ZnAg2 (I4/mmm); r²SCAN; formation energy per atom 0.0 eV atom⁻¹
Mo2Fe5AlB2 (P4/mbm); r²SCAN; formation energy per atom -0.1 eV atom⁻¹
HgAg2Cs8O (P-1); r²SCAN; formation energy per atom -0.3 eV atom⁻¹
CuZr (Pnma); r²SCAN; formation energy per atom -0.1 eV atom⁻¹
YAgSi (P21/m); r²SCAN; formation energy per atom -0.6 eV atom⁻¹
C4H4N2OS (P21/c); r²SCAN+rVV10; formation energy per atom -0.3 eV atom⁻¹
Fe8V4Y (I4/mmm); r²SCAN; formation energy per atom 0.0 eV atom⁻¹
CaIr2As2 (P4/nmm); r²SCAN; formation energy per atom -0.7 eV atom⁻¹
CoGeAsO6 (C2/c); r²SCAN+U; formation energy per atom -1.4 eV atom⁻¹
Mo6VNb (Amm2); r²SCAN; formation energy per atom -0.1 eV atom⁻¹
Rb3Li2PuBr9 (P-3m1); r²SCAN+rVV10; formation energy per atom -1.8 eV atom⁻¹
SrCaCuGe2Si (Fmmm); r²SCAN; formation energy per atom -0.6 eV atom⁻¹
SnCuSm (P63/mmc); r²SCAN; formation energy per atom -0.7 eV atom⁻¹
Ta2Ti4Ge3C3 (C2/c); r²SCAN; formation energy per atom -0.8 eV atom⁻¹
Zn6AgCu (P4/mmm); r²SCAN; formation energy per atom 0.0 eV atom⁻¹
SrAu2Sn2 (P4/nmm); r²SCAN; formation energy per atom -0.6 eV atom⁻¹